gaseous InMe2(CH2SiMe3), name: dimethyl(trimethylsilylmethyl)indium by binary-encounter-Bethe (BEB) theory on G0W0 levels//ωB97X-D3(BJ) (remark: not checked against measurements) => electron energy at the ionization cross section maximum 70 eV
Ni3Al [Pm-3m, no. 221], interstitial nitrogen, most stable site, N next to 6 Ni, N taken from NH3 with release of H2 by r²SCAN (remark: not checked against measurements; run without spin, though r2SCAN would give the crystal moments) => E_sol (no ZPE) 0.72 eV, dissolution energy including zero-point vibrational energy 0.32 eV
cubic ZnS (F-43m) containing 1.6×10²¹ cm⁻³ substitutional In on Zn sites (6.25% site fraction), periodic array of neutral dopants, at the undoped r2SCAN lattice, no spin-orbit coupling by HSE06 on r2SCAN geometries (remark: not checked against measurements; the conduction band edge is ill-defined) => shift ΔE of the lowest CBM-derived majority-spin level upon doping -0.882 eV, spectral weight of the lowest sublevel of the split conduction band edge (majority spin) 58 %, energy shift upon doping of the second-lowest majority-spin level of the split conduction band minimum 0.591 eV, majority-spin weight of the second-lowest level split from the CBM 41 %
CHCHCCHCH(ads) → CHCHCCHC(ads) + H(ads) on Al-terminated NiAl(100) by rev-vdW-DF2 (remark: not checked against measurements) => reaction energy at infinite separation of the adsorbed species 0.93 eV
bare InP(110), F atom (bonded to C; one of 6 alike) of intact adsorbed hexafluoroacetylacetone (enol), coverage 0.68 per nm² by r2SCAN+rVV10 => bond length d(F-C) 1.33 angstrom, height above the topmost non-hydrogen atom of the adsorbate-free surface 3.0 angstrom
a-InZnO (In:Zn = 1:3), O atom (bonded to 2 In and 2 Zn; to 1 In and 2 Zn without the defect; 3.88 Å from the defect) at an O vacancy holding one H (charge +1; as H on metal; the missing O was bonded to 1 In and 3 Zn; nearest metals In at 1.8 Å, Zn at 2.1 Å, Zn at 2.2 Å, Zn at 2.2 Å and In at 3.3 Å) by HSE06 on r2SCAN geometries (remark: such values missed their lab check; a learned potential made the glass) => C_Q(¹⁷O) -1.74 MHz
antipolar orthorhombic (Pbca) ZrO2 doped with 6.25 cat.% Sn, clamped to the polar phase's (111) plane at 0% biaxial strain, in its own lowest orientation, one quasi-random Zr30Sn2O64 cell by r²SCAN (remark: not checked against measurements) => minimum pseudocubic lattice parameter 5.052 angstrom, intermediate axis length of the pseudocubic unit cell 5.099 angstrom, length of the longest pseudocubic cell edge 5.277 angstrom
a-InZnO (In:Zn = 5:1), In atom (bonded to 5 O and 1 H; to 5 O without the defect; 1.80 Å from the defect) at an O vacancy holding one H (charge +1; as H on metal; the missing O was bonded to 3 In and 1 Zn; nearest metals In at 1.8 Å, In at 2.0 Å, Zn at 2.2 Å, In at 2.4 Å and In at 3.4 Å) by r²SCAN (remark: not checked against measurements; a learned potential made the glass; includes a lasting rearrangement of the glass; without the cell's charged background, about 0.2 eV higher per unit of positive charge; with the core hole its sign may differ) => initial-state contribution to the In 1s binding energy shift from the average over In atoms in the defect-free film 0.31 eV, In 1s binding energy shift without final-state effects, relative to the same atom in the absence of the defect 0.11 eV
gaseous SbH2(NEt2), name: (diethylamido)dihydridoantimony by r2SCAN-D4//ωB97X-D3(BJ) (remark: not checked against measurements) => VIE 7.78 eV
AuSn [P63/mmc, no. 194], NiAs-type structure, in tension along [0001], other stresses relaxed by r²SCAN => true stress at 10% tensile strain 3.70 GPa
cubic Y2O3 [Ia-3, no. 206], hafnium substituting for yttrium, on the Y site with 6 O neighbours at a mean 2.28 Å, net spin 1 μB at charge 0 and 0 μB at charge -1, in a metastable form at charge 0 by HISS + one-dimensional multiphonon theory with HSE06 coupling (remark: a lower electronic state was found; such values missed their lab check badly, and real capture can be far faster) => direct multiphonon electron capture cross-section at 300 K, charge state 0 2.9e-16 cm²
amorphous Si3N4 bearing 4.3 NH2 groups and 4.3 NH groups per square nanometer, C atom (in a molecule with no bond to the surface; bonded to 2 O and C) of intact adsorbed acetic acid, coverage 0.86 per nm² by PBEsol ΔSCF on r2SCAN+rVV10 geometries (remark: its lab check passed, but had no case like this; one small patch, and a learned potential made the glass; the surface is metastable, as it has a lower form; less sure, as electrons probably drifted into a level that the hole pulls down) => C 1s core ionization energy (relative to the vacuum level of the surface with no adsorbate, calibrated using one experimental peak) 292.79 eV